DFT results

With DFT (LDA), we obtain for BaHgAs (P-6m2, no. 187) an enthalpy of formation of -0.71 eV/atom.
With DFT-PBEsol, we obtain for Li2LuNi (Cmcm) an enthalpy of formation of -0.18 eV/atom.
With DFT-r2SCAN, we obtain for KLiSeO3 (Cmc21, no. 36) an enthalpy of formation of -1.59 eV/atom.
Calculations on Li3GaAl2O6 (P43212, no. 96) with DFT-r2SCAN yield an enthalpy of formation of -2.70 eV/atom.
With DFT-r2SCAN, we obtain for ZnAs2 (Pna21, no. 33) an enthalpy of formation of -0.22 eV/atom. Measurements on ZnAs2 (P21/c) find a formation enthalpy of -7.6 kcal/mol (298 K).
Calculations on YRu2As2 (I4/mmm, no. 139) with r2SCAN+rVV10 yield an enthalpy of formation of -0.80 eV/atom.
With r2SCAN+rVV10, we obtain for CsAsO2 (P212121, no. 19) an enthalpy of formation of -1.66 eV/atom.
Calculations on Mg2Al2Se4S (P-3m1, no. 164) with rev-vdW-DF2 yield an enthalpy of formation of -1.10 eV/atom.
With DFT-r2SCAN, we obtain for ThMn2Al3 (P6/mmm) an enthalpy of formation of -0.41 eV/atom.
Calculations on RhI2Br (C2/m, no. 12) with r2SCAN+D4 yield an enthalpy of formation of -0.42 eV/atom.
Calculations on Hf2Ir2GeSe (P-4m2, no. 115) with r2SCAN+rVV10 yield an enthalpy of formation of -0.85 eV/atom.
With r2SCAN+rVV10, we obtain for Li2PbSe2 (P-3m1, no. 164) an enthalpy of formation of -1.09 eV/atom.
With DFT-r2SCAN, we obtain for NbO(PO4) (C2/c, no. 15) an enthalpy of formation of -2.67 eV/atom.
Calculations on CuBeScS3 (R3m, no. 160) with DFT-r2SCAN yield an enthalpy of formation of -1.36 eV/atom.
Calculations on Ti3Be2B4C2 (P-3m1) with DFT-r2SCAN yield an enthalpy of formation of -0.82 eV/atom.
With DFT-r2SCAN, we obtain for MgPdSn (Pnma, no. 62) an enthalpy of formation of -0.52 eV/atom.